CuAl2 (I4/mcm), randomly placed Zn atoms on Al sites, 6.2 per 100 lattice sites, or 9% of the Al sites; PBEsol; root-mean-square displacement of atoms from their ideal lattice positions: 0.02 Å; largest principal strain against the perfect crystal at equal volume, in any cell, uncertain by up to 2 points: 1.1 %